Computed values

Calculations on a Si_N center in H₆NC₂OCl (P2₁/m, No. 11) (site fraction 1/4) with HSE06+D3(BJ) (remark: doubtful) yield a calculated largest Eg near the Fermi energy of 2.505 eV.
Calculations on α-PbO2-type germanium(IV) oxide (Pbcn, No. 60) with HSE06 yield a calculated largest Eg near the Fermi energy of 3.989 eV and a calculated occupied-unoccupied gap of 3.989 eV. When GeO2 (rutile, P42/mnm) is measured, the band gap is 4.68 eV.
With HSE06, we obtain for Mo substituting for Ca in orthorhombic CaZrO3 (Pnma) (1 in 8) a calculated largest Eg near the Fermi energy of 2.346 eV, a calculated occupied-unoccupied gap of 2.340 eV, a net spin magnetisation per cell of 4 μB and a largest local magnetic moment (spin contribution) of 2.519 μB.
With HSE06, we obtain for a V_Ta[0] center (6-fold site) in MgTiTa₂O₈ (C2, No. 5) (calculated in a cell of 24 atoms) a calculated largest Eg near the Fermi energy of 2.267 eV, a calculated occupied-unoccupied gap of 0.237 eV, a net spin magnetisation per cell of 5 μB and a largest local magnetic moment (spin contribution) of 1.001 μB.
With HISS, we obtain for B substituting for Ge (site 2 of 8) in Ge8S3SeTe4 (P1) (1 in 16) a calculated largest Eg near the Fermi energy of 0.235 eV, a calculated occupied-unoccupied gap of 0.235 eV, a net spin magnetisation per cell of 1 μB and a largest local magnetic moment (spin contribution) of 0.417 μB.
Calculations on a V_H[0] center (site 2 of 2) in orthorhombic BaH₄P₂O₈ (calculated in a cell of 60 atoms) with HSE06 yield a calculated largest Eg near the Fermi energy of 5.015 eV, a calculated occupied-unoccupied gap of 2.514 eV, a net spin magnetisation per cell of 1 μB and a largest local magnetic moment (spin contribution) of 0.546 μB.
Calculations on a Pb_Ta center in ferroelectric lithium metatantalate (site fraction 1/8) with HSE06 yield a calculated largest Eg near the Fermi energy of 3.510 eV, a calculated occupied-unoccupied gap of 0.243 eV, a net spin magnetisation per cell of 1 μB and a largest local magnetic moment (spin contribution) of 0.189 μB. Measurements on undoped LiTaO3 (R3c) find a band gap of 4.7 eV.
With rev-vdW-DF2, we obtain for a neutral Sn vacancy in 2H-SnS2 (P-3m1) (27-atom cell) (remark: doubtful: the moment doesn't fit the electron count, so bands are partly filled on this k-mesh) a calculated largest Eg near the Fermi energy of 0.812 eV and a calculated occupied-unoccupied gap of 0.000 eV. Experiment gives undoped SnS2 (CdI2 type, berndtite, P-3m1) a band gap of 2.2 eV.
Calculations on HfSn₃S₅Se₃ (Pm, No. 6) with DD-PBE0 yield a calculated largest Eg near the Fermi energy of 1.042 eV and a calculated occupied-unoccupied gap of 1.042 eV.
With LDA, we obtain for Pb₇Se₃Te₄ (Cm, No. 8) a calculated largest Eg near the Fermi energy of 0.368 eV and a calculated occupied-unoccupied gap of 0.368 eV.
With PBE0, we obtain for a Mo_Si center in Ba₃SiO₅ (tribarium silicate) (I4/mcm, No. 140) (site fraction 1/4) (remark: doubtful) a calculated largest Eg near the Fermi energy of 2.467 eV.
Calculations on Ga₃Al₂N₄P (Cm, No. 8) with HSE06 yield a calculated largest Eg near the Fermi energy of 1.264 eV and a calculated occupied-unoccupied gap of 1.264 eV.
With r2SCAN, we obtain for Y₅ScN₆ (C2/m, No. 12) a calculated largest Eg near the Fermi energy of 0.535 eV and a calculated occupied-unoccupied gap of 0.535 eV.
Calculations on an In_Cd center (site 6 of 7) in Cd₇S₂Te₅ (R3m, No. 160) (site fraction 1/21) with r2SCAN yield a calculated largest Eg near the Fermi energy of 0.526 eV and a calculated occupied-unoccupied gap of 0.000 eV.
With HSEsol, we obtain for MgGeAs2 (I-42d) a calculated largest Eg near the Fermi energy of 1.527 eV and a calculated occupied-unoccupied gap of 1.527 eV.
With PBEsol, we obtain for H substituting for O (next to 1 Ge and 2 Si) in GeSiO4 (Cmmm) (1 in 16) a calculated largest Eg near the Fermi energy of 2.731 eV and a calculated occupied-unoccupied gap of 0.000 eV.
With HSE06, we obtain for a P_O center (5-fold site) in Ba₂LaNbO₆ (C2/m, No. 12) (site fraction 1/24) a calculated largest Eg near the Fermi energy of 1.522 eV, a calculated occupied-unoccupied gap of 1.410 eV, a net spin magnetisation per cell of 1 μB and a largest local magnetic moment (spin contribution) of 0.506 μB.
Calculations on a Sb_P center (site 3 of 4) in Au₃SnP₇ (P2₁/m, No. 11) (site fraction 1/28) with PBEsol0 (remark: doubtful) yield a calculated largest Eg near the Fermi energy of 0.970 eV and a calculated occupied-unoccupied gap of 0.970 eV.
With HSE06, we obtain for a Te_As center in Mg₂Si₂P₃As (C2, No. 5) (site fraction 1/8) a calculated largest Eg near the Fermi energy of 1.838 eV and a calculated occupied-unoccupied gap of 0.000 eV.
Calculations on MgCdZn2O4 (Pm) with HSE06@PBE yield a calculated largest Eg near the Fermi energy of 2.423 eV and a calculated occupied-unoccupied gap of 2.423 eV.
Calculations on a neutral Mg vacancy in Ba2Mg2Sb2O (P63/mmc) (42-atom cell) with TASK (remark: doubtful: the moment doesn't fit the electron count, so bands are partly filled on this k-mesh) yield a calculated largest Eg near the Fermi energy of 1.646 eV and a calculated occupied-unoccupied gap of 0.000 eV.
Calculations on MgMoN₂ (P6₃/mmc, No. 194) with DD-RSH-CAM yield a calculated largest Eg near the Fermi energy of 1.299 eV and a calculated occupied-unoccupied gap of 1.299 eV.
Calculations on Ni substituting for Fe in H2FePO5 (C2/c) (1 in 4) with HSE06 (remark: not the ground state) yield a calculated largest Eg near the Fermi energy of 2.336 eV, a calculated occupied-unoccupied gap of 2.336 eV, a net spin magnetisation per cell of 16 μB and a largest local magnetic moment (spin contribution) of 4.178 μB.
Calculations on a W_Zn center in ZnTe (zinc telluride) (site fraction 1/16) with HSE06 (remark: doubtful) yield a calculated largest Eg near the Fermi energy of 1.248 eV. Experiment gives undoped ZnTe (F-43m) a band gap of 2.26 eV (298 K).